Formula & Space group & Functional & Remark & Result \\
\hline
Al6Co5 & No. 71 & r2SCAN meta-GGA & metallic, and in good metals electrons carry most of the heat & bulk/shear modulus ratio 1.36; speed of sound (longitudinal) 7.29 km/s; sound velocity vT (shear mode) 4.44 km/s; average elastic wave velocity vm 4.91 km/s; Debye temp. 635 K; minimum phonon thermal conductivity 1.7 W m⁻¹ K⁻¹ \\
Mg2YSr & No. 123 & r2SCAN meta-GGA & - & intraband plasma frequency 3.62 eV; √⟨v_F²⟩ 4.25 ×10⁵ m/s; resistivity–mean free path product (ρλ) 17.1 ×10⁻¹⁶ Ω m²; minimum plasma energy ħω_p 2.77 eV; ħω_p (max) 3.97 eV; resistivity–mean free path product along the best axis 14.7 ×10⁻¹⁶ Ω m² \\